FrSbBrF₃ (space group P1̄) by r2SCAN shifted to the HSE06 gap => refractive index n (λ → ∞) 1.75, high-frequency relative permittivity 3.05, 589 nm refractive index 1.79, long-wavelength birefringence 0.150, birefringence value (Δn) at λ = 589 nm 0.175, constringence 26
MgICl (space group P21/m) by r2SCAN+SOC => SOC-corrected r2SCAN band gap 4.21 eV
alpha-(O₂)AuF₆ by r2SCAN+rVV10 => effective electron mass at 19° to the [111̄] direction 7.5 m₀, effective electron mass at 18° to the [101] direction 9.8 m₀
Cs₃PdS₂ (space group R3̄c) by r2SCAN+rVV10 => electron effective mass m* 8.00 m₀
NaCoCl4 (space group P-1) by r2SCAN+U => effective electron mass at 6° to the a direction 8.3 m₀, effective electron mass at 18° to the [111] direction 11 m₀
La₃Ir₃Ga (space group Cmcm) by r2SCAN meta-GGA => Vzz(Ga) 13.3 ×10²¹ V/m², quadrupole asymmetry parameter for gallium 0.22, Ga NQCC (absolute value) 55.1 MHz, max. NQR freq. (Ga) 27.8 MHz
PdTe (space group R3m) by r2SCAN meta-GGA => electronic density of states at the Fermi level N(EF) 0.42 per eV per atom
MnFe₂Br₈ (space group C2/m) by r2SCAN+U+rVV10 shifted to the HSE06 gap => refractive index n (λ → ∞) 2.03, high-frequency relative permittivity 4.12, 589 nm refractive index 2.21, long-wavelength birefringence 0.157, birefringence value (Δn) at λ = 589 nm 0.241, direct-transition absorption onset at α = 1 × 10⁴ cm⁻¹ 2.60 eV